## 4H-silicon carbide, Rh substituting for Si, Wyckoff 2b site, 4-fold coordinated by C, mean neighbour distance 1.89 Å
r²SCAN results
remark: the spin is unsure
local magnetic moment on the Rh atom in charge state -2, within its PAW sphere: 1.31 Bohr magnetons